DFT results

| Formula | Case | Theory | Remark | Result |
|---|---|---|---|---|
| 0.25 ML O(fcc)/Ir(111)-(2×2) | C atom (bonded to H, 2 C and Mg, and to Ir of the surface) of intact adsorbed MgCp2, at a coverage of 0.98/nm² | r2SCAN ΔSCF on r2SCAN+rVV10 geometries | not checked against measurements; partly dissociated, with a bond stretched by over 18% | core-level C 1s binding-energy shift (relative to C bonded to H, 2 C and Mg in gaseous MgCp2, after adding the adsorbate-free surface's work function) -0.32 eV; initial-state part of the C 1s shift (relative to C bonded to H, 2 C and Mg in gaseous MgCp2, after adding the adsorbate-free surface's work function) 2.15 eV; final-state (screening) part of the C 1s shift (relative to C bonded to H, 2 C and Mg in gaseous MgCp2, after adding the adsorbate-free surface's work function) -2.47 eV |
| decomposition of surface-bound CO to atomic C and O on the silicon-terminated (110) facet of Mo3Si | - | rev-vdW-DF2 | not checked against measurements | reaction energy for separately adsorbed reactants and products 0.68 eV |
| gas-phase dissociative electron attachment e⁻ + GeH3Ph → GeH2Ph + H⁻ | - | B2GP-PLYP-D3(BJ)//ωB97X-D3(BJ) | not checked against measurements | thermochemical threshold Eth(0 K) 2.96 eV |
| rutile-type TiO2 incorporating 3 Sc on the Ti sublattice and 1 Sc in the interstices per 12 formula units | lowest-energy configuration found, relaxed to zero stress, space group P1, parent rutile axes with a ≤ b | DFT-LDA | not checked against measurements; the rutile cell can't hold a distortion that may lower it; undoped rutile TiO2 comes out much too soft; includes local shifts around the defects | mean Ti polar displacement along the a axis 0.004 angstrom; average b-axis polar displacement of titanium atoms 0.024 angstrom; average polar shift of Ti in the c direction 0.037 angstrom; ionic contribution to the polarization based on formal charges 8.7 μC/cm² |